Computed values

formula, space group, theory, result, measured
NbPtSe2Te2, P2/m, rev-vdW-DF2, density 7.692 g/cc; mean nearest-neighbor separation 2.641 Å; cell parameter a 6.092 Å; lattice parameter b 3.714 Å; unit-cell parameter c 6.704 Å; angle β between the conventional lattice vectors a and c 93.77 deg, -
In2O3, C2/m, PBE, density 6.691 g/cc; mean nearest-neighbor separation 2.111 Å; cell parameter a 12.34 Å; lattice parameter b 3.364 Å; unit-cell parameter c 6.917 Å; angle β between the conventional lattice vectors a and c 106.2 deg, "In2O3 (bixbyite, Ia-3): density = 7.12 g/cm³ (theoretical density from X-ray cell)"
Sr3Hf2TiO9, P4/mmm, r2SCAN, density 6.775 g/cc; mean nearest-neighbor separation 2.163 Å; cell parameter a 4.056 Å; unit-cell parameter c 12.09 Å; average Ti-site bond length (6 nearest neighbors) 1.990 Å, -
AgBr (silver monobromide), F-43m, PBE, density 4.966 g/cc; mean nearest-neighbor separation 2.732 Å; cell parameter a 6.309 Å; average Br-site bond length (4 nearest neighbors) 2.732 Å, "AgBr (bromyrite, Fm-3m): density = 6.473 g/cm³ (298 K)"
PtNi3, Pmmm, PBEsol, density 13.18 g/cc; mean nearest-neighbor separation 2.469 Å; cell parameter a 2.599 Å; lattice parameter b 3.520 Å; unit-cell parameter c 5.110 Å; average Pt-site bond length (12 nearest neighbors) 2.573 Å, -
Mo2ZrN3, P-6m2, PBE, density 8.377 g/cc; mean nearest-neighbor separation 2.173 Å; cell parameter a 2.977 Å; unit-cell parameter c 16.79 Å, -
LuAlO3 (lutetium orthoaluminate), I4/mcm, PBEsol, density 8.601 g/cc; mean nearest-neighbor separation 1.936 Å; cell parameter a 5.136 Å; unit-cell parameter c 7.318 Å; average Lu-site bond length (8 nearest neighbors) 2.413 Å, "LuAlO3 (perovskite, Pnma): density = 8.34 g/cm³ (single crystal)"
TaRuC2, P-6, r2SCAN, density 11.29 g/cc; mean nearest-neighbor separation 2.095 Å; cell parameter a 5.251 Å; unit-cell parameter c 5.657 Å; average Ru-site bond length (6 nearest neighbors) 2.135 Å, -
CuAu-ordered Ga2AsP, P-4m2, PBE, density 4.569 g/cc; mean nearest-neighbor separation 2.423 Å; cell parameter a 3.980 Å; unit-cell parameter c 5.628 Å; average P-site bond length (4 nearest neighbors) 2.408 Å, -
PbMgSe2, P3m1, rVV10, density 4.934 g/cc; mean nearest-neighbor separation 2.690 Å; cell parameter a 4.310 Å; unit-cell parameter c 8.149 Å; average Mg-site bond length (4 nearest neighbors) 2.614 Å, -
PtNiRuSi6, Imm2, PBEsol, density 6.652 g/cc; mean nearest-neighbor separation 2.367 Å; cell parameter a 3.888 Å; lattice parameter b 5.683 Å; unit-cell parameter c 11.83 Å; average Pt-site bond length (8 nearest neighbors) 2.483 Å, -
Li2BiNbO6, R-3, PBE, density 5.905 g/cc; mean nearest-neighbor separation 1.988 Å; cell parameter a 5.266 Å; unit-cell parameter c 14.46 Å; average Bi-site bond length (6 nearest neighbors) 2.136 Å, -